Computed values

BiHf$_{2}$KO$_{6}$ [R3, #146] by MACE-MPA-0 (machine-learned potential) → shear modulus (VRH average) 66.44 GPa, Hill-averaged Young's modulus 162.8 GPa, elastic modulus C$_{11}$ 199.4 GPa, elastic modulus C$_{12}$ 66.96 GPa, elastic modulus C$_{13}$ 45.08 GPa, elastic modulus C$_{33}$ 178.8 GPa
SrCaCo2In8 [Pmm2] by PET-OMat-S (machine-learned potential) → shear modulus (VRH average) 27.41 GPa, Hill-averaged Young's modulus 70.19 GPa, ν$_{VRH}$ 0.280, polycrystalline longitudinal sound velocity 3.615 km s⁻¹, polycrystalline shear wave velocity 1.998 km s⁻¹, Debye temperature Θ$_{D}$ from the average sound velocity 231.5 K
Al$_{3}$Hf$_{2}$Zn$_{3}$ [Pmmm, #47] by PET-MAD-S 1.6 (machine-learned potential) → shear modulus (VRH average) 71.64 GPa, Hill-averaged Young's modulus 173.0 GPa, ν$_{VRH}$ 0.208, polycrystalline longitudinal sound velocity 4.884 km s⁻¹, polycrystalline shear wave velocity 2.966 km s⁻¹, Debye temperature Θ$_{D}$ from the average sound velocity 385.9 K
H$_{6}$MnRb$_{3}$ [Fm$\bar{3}$m, #225] by PET-OMat-S (machine-learned potential) → shear modulus (VRH average) 13.86 GPa, Hill-averaged Young's modulus 34.13 GPa, elastic modulus C$_{11}$ 46.75 GPa, elastic modulus C$_{12}$ 8.36 GPa, elastic modulus C$_{44}$ 11.12 GPa, ν$_{VRH}$ 0.231
Sr2Mg2SiGe [Ima2] by PET-OMAD-S (machine-learned potential) → shear modulus (VRH average) 31.95 GPa, Hill-averaged Young's modulus 76.18 GPa, highest phonon frequency at q = 0 for the cell used in the calculation 289.8 1/cm, relative energy E$_{rel}$ (reference: P4mm ordering) -0.429 meV atom⁻¹, ν$_{VRH}$ 0.192, polycrystalline longitudinal sound velocity 4.858 km s⁻¹
ordered Ta$_{0.5}$Nb$_{0.5}$Al$_{3}$ [Amm2, #38] by PET-OMAD-S (machine-learned potential) → shear modulus (VRH average) 86.18 GPa, Hill-averaged Young's modulus 208.9 GPa, highest phonon frequency at q = 0 for the cell used in the calculation 380.6 1/cm, relative energy E$_{rel}$ (reference: P4/mmm ordering) -0.411 meV atom⁻¹, ν$_{VRH}$ 0.212, polycrystalline longitudinal sound velocity 6.381 km s⁻¹
MoO2 [R3m] by rev-vdW-DF2 → shear modulus (VRH average) 56.10 GPa, Hill-averaged Young's modulus 142.4 GPa, elastic modulus C$_{11}$ 480.0 GPa, elastic modulus C$_{12}$ 172.1 GPa, elastic modulus C$_{13}$ 12.03 GPa
GeMn$_{4}$V$_{3}$ [R$\bar{3}$m, #166] by MACE-MPA-0 (machine-learned potential) → shear modulus (VRH average) 110.2 GPa, Hill-averaged Young's modulus 286.4 GPa, elastic modulus C$_{11}$ 376.6 GPa, elastic modulus C$_{12}$ 166.3 GPa, elastic modulus C$_{13}$ 171.7 GPa, elastic modulus C$_{33}$ 369.8 GPa
Co$_{3}$MnNi$_{2}$Pt$_{2}$ [P$\bar{4}$m2, #115] by PET-OMat-S (machine-learned potential) → shear modulus (VRH average) 84.89 GPa, Hill-averaged Young's modulus 213.3 GPa, elastic modulus C$_{11}$ 218.1 GPa, elastic modulus C$_{12}$ 116.8 GPa, elastic modulus C$_{13}$ 110.5 GPa, elastic modulus C$_{33}$ 204.6 GPa
Ga$_{4}$Ge$_{2}$La$_{2}$Rh [I4/mmm, #139] by MACE-MPA-0 (machine-learned potential) → shear modulus (VRH average) 43.91 GPa, Hill-averaged Young's modulus 109.2 GPa, elastic modulus C$_{11}$ 135.2 GPa, elastic modulus C$_{12}$ 40.99 GPa, elastic modulus C$_{13}$ 40.52 GPa, elastic modulus C$_{33}$ 125.8 GPa
hexagonal Al$_{4}$C$_{4}$Si by SevenNet-l3i5 (machine-learned potential) → shear modulus (VRH average) 96.26 GPa, Hill-averaged Young's modulus 242.1 GPa, elastic modulus C$_{11}$ 308.1 GPa, elastic modulus C$_{12}$ 128.9 GPa, elastic modulus C$_{13}$ 72.90 GPa, elastic modulus C$_{33}$ 333.2 GPa
Cu$_{3}$PtRuTa [Cc, #9] by PET-MAD-S 1.6 (machine-learned potential) → shear modulus (VRH average) 87.30 GPa, Hill-averaged Young's modulus 230.2 GPa, highest phonon frequency at q = 0 for the cell used in the calculation 383.5 1/cm, relative energy E$_{rel}$ (reference: R3m ordering) 8.447 meV atom⁻¹, ν$_{VRH}$ 0.318, polycrystalline longitudinal sound velocity 4.876 km s⁻¹
Co$_{2}$Ni$_{3}$Pt$_{3}$ [Pm, #6] by PET-OMat-S (machine-learned potential) → shear modulus (VRH average) 86.25 GPa, Hill-averaged Young's modulus 224.6 GPa, ν$_{VRH}$ 0.302, polycrystalline longitudinal sound velocity 4.614 km s⁻¹, polycrystalline shear wave velocity 2.458 km s⁻¹, Debye temperature Θ$_{D}$ from the average sound velocity 349.7 K
MgS$_{4}$Ta$_{2}$ [Imm2, #44] by SevenNet-0 (machine-learned potential) → shear modulus (VRH average) 32.59 GPa, Hill-averaged Young's modulus 87.85 GPa, ν$_{VRH}$ 0.348, polycrystalline longitudinal sound velocity 4.601 km s⁻¹, polycrystalline shear wave velocity 2.221 km s⁻¹, Debye temperature Θ$_{D}$ from the average sound velocity 281.2 K
AgF$_{6}$V [R$\bar{3}$, #148] by PET-MAD-S 1.6+D3(BJ) (machine-learned potential) → shear modulus (VRH average) 8.14 GPa, Hill-averaged Young's modulus 21.95 GPa, elastic modulus C$_{11}$ 41.86 GPa, elastic modulus C$_{12}$ 14.39 GPa, elastic modulus C$_{13}$ 18.30 GPa, elastic modulus C$_{33}$ 31.52 GPa
Ta7Cr6 [R-3m] by MACE-MPA-0 (machine-learned potential) → shear modulus (VRH average) 57.70 GPa, Hill-averaged Young's modulus 158.9 GPa, elastic modulus C$_{11}$ 309.9 GPa, elastic modulus C$_{12}$ 180.3 GPa, elastic modulus C$_{13}$ 173.4 GPa, elastic modulus C$_{33}$ 274.6 GPa
Cu$_{5}$Si [C2/m, #12] by PET-MAD-S 1.6 (machine-learned potential) → shear modulus (VRH average) 55.81 GPa, Hill-averaged Young's modulus 147.8 GPa, ν$_{VRH}$ 0.324, polycrystalline longitudinal sound velocity 5.092 km s⁻¹, polycrystalline shear wave velocity 2.597 km s⁻¹, Debye temperature Θ$_{D}$ from the average sound velocity 383.1 K
C$_{5}$H$_{6}$N$_{2}$S$_{5}$ [P$\bar{1}$, #2] by rVV10 → shear modulus (VRH average) 6.21 GPa, Hill-averaged Young's modulus 16.19 GPa, ν$_{VRH}$ 0.304
Co$_{2}$P [I4/mmm, #139] by SevenNet-l3i5 (machine-learned potential) → shear modulus (VRH average) 68.07 GPa, Hill-averaged Young's modulus 183.0 GPa, highest phonon frequency at q = 0 for the cell used in the calculation 401.4 1/cm, ν$_{VRH}$ 0.344, polycrystalline longitudinal sound velocity 6.344 km s⁻¹, polycrystalline shear wave velocity 3.095 km s⁻¹
ScPd2Ga7 [I4/mmm] by SevenNet-0 (machine-learned potential) → shear modulus (VRH average) 15.19 GPa, Hill-averaged Young's modulus 42.92 GPa, elastic modulus C$_{11}$ 113.0 GPa, elastic modulus C$_{12}$ 54.90 GPa, elastic modulus C$_{13}$ 76.44 GPa, elastic modulus C$_{33}$ 101.4 GPa
As$_{4}$InScY$_{2}$ [I$\bar{4}$m2, #119] by PET-MAD-S 1.6 (machine-learned potential) → shear modulus (VRH average) 38.26 GPa, Hill-averaged Young's modulus 97.84 GPa, elastic modulus C$_{11}$ 163.8 GPa, elastic modulus C$_{12}$ 30.21 GPa, elastic modulus C$_{13}$ 34.06 GPa, elastic modulus C$_{33}$ 140.2 GPa
Ga$_{3}$In$_{3}$P$_{2}$Sb$_{4}$ [Cm, #8] by PET-OMAD-S (machine-learned potential) → shear modulus (VRH average) 23.30 GPa, Hill-averaged Young's modulus 60.56 GPa, ν$_{VRH}$ 0.300, hardness (Vickers, empirical estimate) 3.518 GPa, polycrystalline longitudinal sound velocity 3.883 km s⁻¹, polycrystalline shear wave velocity 2.077 km s⁻¹
CuP$_{2}$Si [Ima2, #46] by MACE-MPA-0 (machine-learned potential) → shear modulus (VRH average) 24.39 GPa, Hill-averaged Young's modulus 67.12 GPa, ν$_{VRH}$ 0.376, polycrystalline longitudinal sound velocity 5.885 km s⁻¹, polycrystalline shear wave velocity 2.622 km s⁻¹, Debye temperature Θ$_{D}$ from the average sound velocity 336.3 K
Li2HgSiS3Se [Cm] by DFT (PBEsol) → shear modulus (VRH average) 17.24 GPa, Hill-averaged Young's modulus 45.61 GPa, ν$_{VRH}$ 0.323, polycrystalline longitudinal sound velocity 3.998 km s⁻¹, polycrystalline shear wave velocity 2.044 km s⁻¹